First-principles data

Formula & Space group & Theory & net magnetic moment μ [μ_B/atom] \\
\hline
Ba4AuHgSb2 & P4/mmm & r²SCAN+rVV10 & 0.00 \\
strontium nitride fluoride & I41/amd, no. 141 & r2SCAN & 0.00 \\
CuCd4PS3 & P3m1, no. 156 & HSE06 & 0.00 \\
Sr19Sn5Te24 & Pm, no. 6 & r²SCAN+rVV10 & 0.00 \\
In3P2SCl & Pmn21, no. 31 & r²SCAN+rVV10 & 0.00 \\
HgMnS2 & R3m, no. 160 & r²SCAN+rVV10 & 0.00 \\
NaMgBi & Pnma & r²SCAN+rVV10 & 0.00 \\
YScTe3 & R3m, no. 160 & optB86b-vdW & 0.00 \\
LiTc2Pd2 & R-3m, no. 166 & r2SCAN & 0.00 \\
IrGeP & P213, no. 198 & r2SCAN & 0.00 \\
ordered Ta0.5Nb0.5C & R3m, no. 160 & r2SCAN & 0.00 \\
Na2HgF4 & Fd-3m, no. 227 & r2SCAN & 0.00 \\
LaNi2 & I41/amd & PBE & 0.00 \\
barium sulfate & I41/amd, no. 141 & r2SCAN & 0.00 \\
HfClF3 & Cmcm, no. 63 & rev-vdW-DF2 & 0.00 \\
Rb2SnBr2Cl2 & I4/mmm & r²SCAN+rVV10 & 0.00 \\